| Crystal | Symmetry | Case | Method | Remark | Surface energy γ [J m⁻²] |
|---|---|---|---|---|---|
| 2H-YCuO2 | P63/mmc | (11-20) surface, 8.8 Å film | HSE06 hybrid DFT | - | 1.1 |
| LaPtPdAl2 | P4/nmm | (100) surface, 6.5 Å film | PET-MAD-S 1.6 (machine-learned potential) | - | 1.4 |
| Nb-Rh-Au compound NbRhAu | No. 107 | (1 1 0) facet, 7.1 Å thick | WC | doubtful: it includes the strain energy of another functional's geometry | 1.7 |
| In2Ga2AlSb5 (indium gallium aluminum antimonide) | No. 119 | (1 0 0) facet, 8.9 Å thick | WC | doubtful: it includes the strain energy of another functional's geometry | 0.5 |
| V2Ni13 | P-1 | (001) surface, 12.3 Å film | HISS | doubtful: it includes the strain energy of another functional's geometry | 2.4 |
| Hf2PdH2 | I4/mmm | (101) surface, 12.2 Å film | PET-MAD-S 1.6 (machine-learned potential) | - | 2.1 |
| Al5P3AsSb (11-20) | No. 160 | 6.0 Å thick | r2SCAN meta-GGA | - | 0.9 |
| Pd-Ag-Zn compound PdAgZn2 | No. 225 | (1 1 0) facet, 6.5 Å thick | r2SCAN+D3(BJ) | - | 1.5 |
| Ni-Au compound NiAu5 | No. 12 | (1 0 0) facet, 17.5 Å thick | HSEsol | doubtful: it includes the strain energy of another functional's geometry | 1.3 |
| Ag4CuIn | P3m1 | (11-20) surface, 4.4 Å film | AM05 | doubtful: it includes the strain energy of another functional's geometry | 1.1 |
| W-Mo-Al compound W3Mo3Al2 | No. 155 | (10-10) facet, 10.1 Å thick | DFT-LDA | doubtful: it includes the strain energy of another functional's geometry | 3.5 |
| V-Ni compound V3Ni2 | No. 139 | (1 1 0) facet, 7.0 Å thick | BLYP | doubtful: it includes the strain energy of another functional's geometry | 2.2 |
| BaZnGe (barium zinc germanide) | No. 194 | (11-20) facet, 8.8 Å thick | r2SCAN meta-GGA | - | 0.8 |
| TiTaW2 | F-43m | (110) surface, 11.2 Å film | r2SCAN+SOC | - | 2.8 |
| Ni4Cu | I4/m | (110) surface, 7.8 Å film | HSE06 hybrid DFT | doubtful: it includes the strain energy of another functional's geometry | 1.5 |
| Mg-Zn compound Mg5Zn | No. 155 | (10-10) facet, 4.6 Å thick | HISS | doubtful: it includes the strain energy of another functional's geometry | 0.8 |
| RbMo3Se3 | P63/m | (0001) surface, 6.7 Å film | DFT-LDA | doubtful: it includes the strain energy of another functional's geometry | 1.0 |
| SrGeTeO6 (11-20) | No. 149 | 7.6 Å thick | MACE-MPA-0 (machine-learned potential) | - | 1.1 |
| Ru-Ir compound RuIr4 | No. 87 | (1 1 0) facet, 17.1 Å thick | optB88-vdW | doubtful: it includes the strain energy of another functional's geometry | 3.5 |
| Ta-Mo-Fe compound Ta2MoFe | No. 225 | (1 1 0) facet, 8.8 Å thick | r2SCAN+rVV10 | doubtful: it includes the strain energy of another functional's geometry | 3.3 |
| NiAsS | Pca21 | (100) surface, 11.2 Å film | r2SCAN+SOC | doubtful: it includes the strain energy of another functional's geometry | 0.5 |
| GdCu2In | Fm-3m | (110) surface, 4.6 Å film | DFT (PBEsol) | - | 1.2 |
| ScCuSe2 (scandium copper selenide) | No. 156 | (11-20) facet, 11.7 Å thick | r2SCAN meta-GGA | - | 0.6 |
| Ti4RuPd | P4/mmm | (110) surface, 8.6 Å film | OFR2 | doubtful: it includes the strain energy of another functional's geometry | 2.2 |